DFT results

Within optB86b-vdW, Hf2ZnN (hafnium zinc nitride) (Cmcm) is found to have a density of states N(E) averaged over approximately EF ± 0.2 eV of 0.418 states/eV per atom.
Within MACE-MPA-0 (machine-learned potential), zinc metasilicate (Amm2) is found to have an incompressibility of 100 GPa. When ZnSiO3 (high-pressure P21/c clinopyroxene) is measured, the bulk modulus is 68 GPa (high-pressure phase, K0 referred to zero pressure).
zinc-blende ZnSe (F-43m) (+3.6% shear deformation between [110] and [001]) was studied in HSE06, where its calculated lowest direct band-gap energy E_dir equals 2.314 eV. Experimentally, unstrained ZnSe (F-43m) has a band gap of 2.58 eV (298 K, direct).
Within PET-MAD-S 1.6 (machine-learned potential), intermetallic Cu6InGa (P-6m2) is found to have an isotropic shear modulus μ (Hill approximation) of 50.33 GPa, a Young's modulus (Voigt–Reuss–Hill average) of 132.2 GPa, a C11 of 178.8 GPa, a C12 of 92.23 GPa, a C13 of 78.58 GPa and a C33 of 209.1 GPa.
Tl3H2Br (Immm) (at 1.5 GPa) was studied in HSE06, where its density of states N(E) averaged over approximately EF ± 0.2 eV equals 0.191 states/eV per atom.
Within r²SCAN, In2GaBSb3P (Pmm2) is found to have a density of states N(E) averaged over approximately EF ± 0.4 eV of 0.047 states/eV per atom, a maximum phonon frequency at Γ (simulation cell) of 516.9 cm⁻¹ and an enthalpy of mixing ΔH_mix from the Pmm2 end members In2GaBSb4 and In2GaBP4 of 10.76 meV/atom.
Within r²SCAN, MgZr2Pd3 (P4/mmm) is found to have a volume of 17.8 Å^3/atom.
Within LDA, In3Se2S2 (C2/m) (-1.5% biaxial strain in the (001) plane) is found to have a density of states N(E) averaged over approximately EF ± 0.2 eV of 0.176 states/eV per atom, an energy relative to the unstrained structure of 3.677 meV/atom and an avg. in-plane stress (+ = tension) of -1.765 GPa.
Within rVV10, intermetallic Pd6FeCoAg4 (I4/mmm) (remark: not the ground state) is found to have a total magnetic moment per atom of 0.50 μB/atom.
RbMgAs (P4/nmm) was studied in GGA-PBEsol, where its CBM effective mass equals 0.13 m₀.
Within HSE06, MgCdZnO3 (P-3m1) is found to have a calculated lowest direct band-gap energy E_dir of 2.685 eV.
Within rVV10, C2INO (P-1) is found to have a volume of 20.4 Å^3/atom.
PSeCl (P21/m) was studied in TASK, where its directionally averaged hole effective mass (harmonic mean) equals 0.990 m₀.
intermetallic BaSrLa2Ag8 (Immm) was studied in HSE06, where its density of states N(E) averaged over approximately EF ± 0.4 eV equals 0.553 states/eV per atom.
Within HSE06, MgSc2HfO6 (R3) is found to have a volume of 11.6 Å^3/atom.
Within rMS-RPBEl, intermetallic Cu5Al3 (Cmmm) (remark: doubtful: it includes the strain energy of another functional's geometry) is found to have a heat of formation of -0.24 eV/atom.